Computed values

cubic Co<sub>2</sub>AlSi [Fm-3m], (110) in-plane biaxial strain of -0.8% / DFT (LDA) / magnetic moment per atom: 0.2 μ_B/atom
tetragonal PdNi<sub>2</sub>Al [P4/mmm], -0.5% uniaxial deformation along [001] / DFT-r2SCAN / magnetic moment per atom: 0.2 μ_B/atom
CrWCl5F [P1] / DFT-HSE06 (remark: not the ground state) / magnetic moment per atom: 0.0 μ_B/atom
Co4Ni3Pt3Cu2 [I4/mmm] / DFT-HSE06 / magnetic moment per atom: 1.0 μ_B/atom